Simulation summary

| compound | space group | system | functional | remark | result |
|---|---|---|---|---|---|
| YPdZnGa2 | I-4m2 | - | MACE-MPA-0 (machine-learned potential) | - | Hill-averaged shear modulus G$_{H}$ 27.41 GPa; VRH-averaged elastic modulus E 73.33 GPa; C11 90.89 GPa; C12 55.88 GPa; C13 71.37 GPa; C33 118.1 GPa |
| NiSn2 | Fm-3m | - | r2SCAN | - | lowest zone-centre optic mode frequency (negative when imaginary) 146.1 cm⁻¹ |
| molybdenum niobium aluminum carbide (MoNb$_{2}$AlC$_{2}$) | P3m1, no. 156 | - | HSEsol | - | computed bandgap energy 0.0 eV |
| Sr$_{3}$PCl$_{3}$ | Pm$\bar{3}$m, no. 221 | on the lattice of Ca3PCl3 | GLLB-SC | - | computed direct band gap 2.731 eV |
| MgCdGe$_{2}$P$_{3}$As | P1, no. 1 | +4.5% uniaxial strain along [010] | r²SCAN+D3(BJ)-ATM | - | computed direct band gap 1.328 eV |
| Nb-Cu-Al compound Nb$_{3}$Cu$_{2}$Al | P4/mmm, no. 123 | - | HSE06 | - | electronic DOS in a window of about ±0.2 eV centered on the Fermi energy 0.517 states/eV per atom |
| In$_{3}$GaP$_{2}$Sb$_{2}$ | Pmm2, no. 25 | - | r2SCAN | - | ΔH$_{f}$ -0.3 eV/atom |
| LiLaSTe | P3m1, no. 156 | - | MACE-MPA-0 (machine-learned potential) | - | Hill-averaged shear modulus G$_{H}$ 14.45 GPa; VRH-averaged elastic modulus E 37.92 GPa; C11 66.85 GPa; C12 24.19 GPa; C13 19.18 GPa; C33 49.05 GPa |
| titanium silicide (Ti$_{3}$Si$_{4}$) | I4/mmm, no. 139 | on the lattice of W3Si4 | WC | - | electronic DOS in a window of about ±0.2 eV centered on the Fermi energy 0.886 states/eV per atom |
| HfZrS4 | P2/m | -3% uniaxial strain along [010] | rVV10 | - | V/N 23 Å³/atom |
| cesium rubidium tin fluoride (CsRbSn$_{2}$F$_{6}$) | Amm2, no. 38 | - | GW (G₀W₀@r²SCAN) | - | computed bandgap energy 4.5 eV |
| magnesium mercury zinc sulfide (MgHgZn$_{2}$S$_{4}$) | R3m, no. 160 | +1.2% biaxial strain in the (0001) plane | DD-RSH-CAM | - | computed direct band gap 2.464 eV |
| Li-Ag-Cu compound LiAgCu | Imm2, no. 44 | on the lattice of AuAgCu | HSE06 | doubtful | average band velocity magnitude at E$_{F}$ 10.96 10⁵ m/s |
| Cu$_{2}$HOCl | P4mm, no. 99 | - | r²SCAN+D3(BJ) | - | average electron effective mass 0.45 mₑ |
| CaFeOS | P21 | - | LDA | - | maximum site-projected spin moment 3.373 Bohr magnetons |
| Na$_{2}$HgSnSe$_{2}$S$_{2}$ | C2, no. 5 | - | PBEsol | - | average nearest-neighbor distance around Se (CN = 4) 2.733 angstrom; average nearest-neighbor distance around S (CN = 4) 2.627 angstrom |
| L12 TiPd$_{3}$ | - | +0.75% biaxial strain in the (111) plane | HSE06 | doubtful: the average over energy may be far from the value at the Fermi level itself, and can even change the other way | electronic DOS in a window of about ±0.2 eV centered on the Fermi energy 0.310 states/eV per atom |
| lanthanum palladium manganese germanide (LaPdMnGe$_{2}$) | F222, no. 22 | - | HISS | - | electronic DOS in a window of about ±0.4 eV centered on the Fermi energy 0.234 states/eV per atom; spin polarisation in the vicinity of the Fermi level 6.55 %; maximum site-projected spin moment 4.407 Bohr magnetons |
| indium aluminum phosphide (In$_{5}$AlP$_{6}$) | P3m1, no. 156 | - | PBEsol | doubtful: two programs disagree under PBEsol | ΔH$_{f}$ -0.2 eV/atom |
| CTe$_{2}$ | Pa$\bar{3}$, no. 205 | at 6 GPa | rVV10 | - | lowest zone-centre optic mode frequency (negative when imaginary) 29.36 cm⁻¹ |
| Nb-Ni-Al compound NbNi$_{3}$Al$_{4}$ | Pm, no. 6 | - | MACE-MPA-0 (machine-learned potential) | - | ΔH$_{f}$ -0.4 eV/atom |
| silver copper carbide (AgCuC$_{2}$) | C2/m, no. 12 | on the lattice of AgCuO2 | PBEsol | - | lowest zone-centre optic mode frequency (negative when imaginary) -310.3 cm⁻¹ |
| erbium platinum phosphide (ErPtP) | F$\bar{4}$3m, no. 216 | - | HSE12 | - | maximum site-projected spin moment 3.019 Bohr magnetons |
| lanthanum copper indium oxide (LaCu$_{2}$InO$_{4}$) | P$\bar{3}$m1, no. 164 | - | SevenNet-0 (machine-learned potential) | - | ΔH$_{f}$ -1.7 eV/atom |